Computed values

* dehydrated a-SiO2 surface carrying free OH groups (1.4 per nm²) alongside strained, exposed Si atoms, N atom (in C2H6N; bonded to 2 C, and to Si of the surface) of reacted Ta(NMe2)5 (split into C8H24N4Ta (on O) and C2H6N (on Si)), adsorbed at an areal density of 0.69/nm²: r2SCAN ΔSCF on r2SCAN+rVV10 geometries (remark: not checked against measurements; one small patch, and a learned potential made the glass; the surface is metastable, as it has a lower form; other products may be lower) N 1s binding energy shift with respect to N bonded to 2 C and Ta in gaseous pentakis(dimethylamido)tantalum, average of 5 such atoms 1.61 eV, N 1s ΔEi, initial-state part, relative to N bonded to 2 C and Ta in gaseous Ta(NMe2)5, averaged over 5 such atoms 1.49 eV, screening contribution to the N 1s binding-energy shift relative to N bonded to 2 C and Ta in pentakis(dimethylamido)tantalum vapour, averaged over 5 such atoms 0.12 eV
* C6H6_ads on iridium (100): optB88-vdW//rev-vdW-DF2 (remark: the same calculation in rev-vdW-DF2 missed its lab check) Ead (negative = bound) -2.90 eV, ΔEf [CH4(g)/H2(g) reference] 3.37 eV